Calculated properties

SnZn4Au3Sr2 (space group No. 115) by DFT (r2SCAN) → Sr 4d partial density of states at the Fermi level per eV per Sr atom 0.76, Au 5d partial density of states at the Fermi level per eV per Au atom 0.064, Zn 3d partial density of states at the Fermi level per eV per Zn atom 0.006, Sn 5s partial density of states at the Fermi level per eV per Sn atom 0.040, Sn 5p partial density of states at the Fermi level per eV per Sn atom 0.46
Mn2CdSrF8 (space group No. 65) by hybrid DFT (HSE06) → theoretical band gap 4.11 eV
Al2RuHf6 (space group No. 189) by DFT (r2SCAN) → reflectivity at 450 nm 49 %, reflectivity at 550 nm 48 %, reflectivity at 633 nm 48 %, reflectivity at 650 nm 50 %
Ga2La (space group No. 191) by DFT (r2SCAN) → optical dielectric constant (real part, 633 nm) 3.4, imaginary part of the dielectric function at 633 nm 14
RhY6S5 (space group No. 12) by DFT (r2SCAN) → unscreened plasma frequency 2.32 eV, √⟨v_F²⟩ 2.85 ×10⁵ m/s, ρλ 27.6 ×10⁻¹⁶ Ω m², minimum plasma frequency 2.15 eV, max. plasma freq. 2.51 eV, product of bulk resistivity and mean free path (ρ_0λ) along the optimal axis 24.0 ×10⁻¹⁶ Ω m²
Bi2AlBa2 (space group No. 72) by r²SCAN+rVV10 → minimum Al–Bi interatomic distance 2.90 angstrom, minimum Ba–Al interatomic distance 3.47 angstrom
Ga2Tl3LiI6 (space group No. 12) by r²SCAN+rVV10 → magnitude of the Ga quadrupole coupling constant 1.86 MHz, position of the highest-frequency peak in the gallium NQR spectrum 0.966 MHz
VNa6O5Br (space group No. 216) by DFT (r2SCAN) → average volume per atom 16.8 Å³/atom
Ru3Ti2Hf (space group No. 123) by DFT (r2SCAN) → ρλ product along the least favorable axis 19.3 ×10⁻¹⁶ Ω m²
CeK2Br4F2 (space group No. 12) by r²SCAN+rVV10 → m_e* (DOS) 43 m_0, effective conduction band density of states (300 K) 7e+21 cm⁻³, energy separation to the next conduction band 0.12 eV, m_h* 1.7 m_0, density-of-states mass m_d* for holes 3.2 m_0, N_v at 300 K 1.5e+20 cm⁻³
KCaRhH6 (space group F-43m) by DFT (r2SCAN) → shear modulus 21.8 GPa, modulus of elasticity in tension 55.2 GPa, Poisson's ratio ν 0.27, mass per unit volume 2.95 g/cm³, modulus of hydrostatic compression 39.2 GPa, elastic anisotropy (universal index) 0.11
Mg(H2PO4)2·2H2O (space group P21/c) by r²SCAN+rVV10 → minimum H–O interatomic distance 0.99 angstrom, minimum P–O interatomic distance 1.51 angstrom, minimum Mg–O interatomic distance 2.06 angstrom
TiTa2Ru5B2 (space group P4/mbm) by DFT (r2SCAN) → elastic constant C11 501 GPa, elastic constant C12 205 GPa, elastic constant C13 164 GPa, elastic constant C33 554 GPa, elastic constant C44 157 GPa, elastic constant C66 179 GPa
PuCeBa2O6 (space group No. 14) by DFT (r2SCAN) → average volume per atom 17.0 Å³/atom
SnBi (space group C2/m) by r²SCAN+rVV10 → average volume per atom 30.4 Å³/atom
Nb6Mo3Rh (space group P21/m) by DFT (r2SCAN) → average volume per atom 16.8 Å³/atom